PbLa2SnO6 (space group R3) by B1WC → calculated Eg^dir 3.949 eV